formula & symmetry & method & remark & electron effective mass m* [mₑ] \\
\hline
LiAuAs2 & C2/m & TASK & doubtful & 0.27 \\